a-SiO<sub>2</sub>-MgO (molar ratio 74:26) was studied in a learned potential, where its mass density ρ<sub>m</sub> equals 2.346 g cm⁻³, its number density of atoms equals 70.46 atoms/nm³ and its mean cation coordination number equals 4.155.
Within r2SCAN+rVV10, a-Ta<sub>2</sub>O<sub>5</sub>-ZrO<sub>2</sub> (molar ratio 57.5:42.5) (remark: a learned potential made the glass) is found to have a material density of 7.208 g cm⁻³, a Young modulus of 100 GPa, a mean cation coordination number of 5.87, a bond length (mean) of 2.011 Å and an E<sub>form</sub> of -3.18 eV/atom.
Within r2SCAN+rVV10, amorphous Zr63Hf30Al7 oxide (remark: a learned potential made the glass) is found to have a material density of 6.546 g cm⁻³, a Young modulus of 130 GPa, a mean cation coordination number of 6.33, a bond length (mean) of 2.113 Å and an E<sub>form</sub> of -3.64 eV/atom.
a-In<sub>2</sub>O<sub>3</sub>-SiO<sub>2</sub>-SnO<sub>2</sub>-Ga<sub>2</sub>O<sub>3</sub> (molar ratio 25.7:34.2:34.2:5.9) was studied in r2SCAN+rVV10 (remark: a learned potential made the glass), where its material density equals 5.578 g cm⁻³, its Young modulus equals 105 GPa, its mean cation coordination number equals 5.22, its bond length (mean) equals 2.011 Å and its E<sub>form</sub> equals -2.11 eV/atom.
a-In<sub>2</sub>O<sub>3</sub>-SnO<sub>2</sub>-MgO (molar ratio 28.2:38.5:33.3) was studied in r2SCAN+rVV10 (remark: a learned potential made the glass), where its material density equals 6.112 g cm⁻³, its Young modulus equals 122 GPa, its mean cation coordination number equals 5.58, its bond length (mean) equals 2.107 Å and its E<sub>form</sub> equals -2.00 eV/atom.
a-SnO<sub>2</sub>-ZnO-SiO<sub>2</sub> (molar ratio 51:25:24) was studied in r2SCAN+rVV10 (remark: a learned potential made the glass), where its material density equals 5.292 g cm⁻³, its Young modulus equals 98.9 GPa, its mean cation coordination number equals 5.00, its bond length (mean) equals 1.963 Å and its E<sub>form</sub> equals -2.00 eV/atom.
Within r2SCAN+rVV10, a-Si<sub>43</sub>Se<sub>36</sub>S<sub>21</sub> (remark: a learned potential made the glass) is found to have a material density of 2.789 g cm⁻³, a Young modulus of 23.9 GPa, an average coordination number of 2.86, a bond length (mean) of 2.264 Å and an E<sub>form</sub> of -0.379 eV/atom.
Within a learned potential, a-Te<sub>40</sub>Ge<sub>32</sub>As<sub>18</sub>Sb<sub>10</sub> is found to have a mass density ρ<sub>m</sub> of 5.369 g cm⁻³, a number density of atoms of 32.35 atoms/nm³ and an average coordination number of 3.08.